Simulation summary

formula & space group & system & method & mh* (harmonic average over directions) [m_0] & strain energy [meV/atom] & average in-plane normal stress (+ tensile, − compressive) [GPa] \\
\hline
Cu4ICl3 & P-43m & -1% biaxial strain in the (111) plane & PBEsol & 0.590 & 1.084 & -0.739 \\